DFT results

compound, symmetry, theory, remark, energy of formation [eV per atom], experiment
tetragonal MnPt₂Cd, "P4/mmm, #123", hybrid DFT (HSE06), -, -0.7, -
hexagonal TiMo₂TaS₈, "P6̄m2, #187", rev-vdW-DF2, -, -1.1, -
Lu2NiGa, P4/mmm, MACE-MPA-0 (machine-learned potential), -, -0.6, -
trigonal Ba₃CaSn₂O₈, "P3̄m1, #164", MACE-MPA-0 (machine-learned potential), -, -2.4, -
trigonal LuAlSi₂, "P3̄m1, #164", DFT (r2SCAN), -, -0.4, -
Ti2SiGe, Pmmm, DFT-LDA, doubtful: it includes the strain energy of another functional's geometry, -0.6, -
tetragonal MgGa₂, "I4/mmm, #139", RPA@r2SCAN, -, 0.0, MgGa2 (phase not stated): formation enthalpy -34.2 kJ/mol (referred to solid Mg and solid Ga)
trigonal InAl₆BN₈, "P3m1, #156", hybrid DFT (HSE06), -, -1.1, -
Sc5In4Tl, P4/mmm, optB88-vdW, doubtful: it includes the strain energy of another functional's geometry, -0.4, -
Sn5SSe4, I4/m, hybrid DFT (HSE06), doubtful: it includes the strain energy of another functional's geometry, -0.4, -
triclinic Ba₂HfBiO₆, "P1̄, #2", MACE-MPA-0 (machine-learned potential), doubtful, -2.7, -
trigonal Hf₂STe₃, "P3̄m1, #164", rev-vdW-DF2, -, -1.0, -
NbIr2Co, Amm2, MACE-MPA-0 (machine-learned potential), -, -0.4, -
orthorhombic VCr₂InB₄, "Pmmm, #47", r2SCAN+rVV10, -, -0.4, -
trigonal WMoSeTe₃, "P3m1, #156", rev-vdW-DF2, -, -0.3, -
WRuCoSi3, Pmm2, PET-OMat-S (machine-learned potential), -, -0.2, -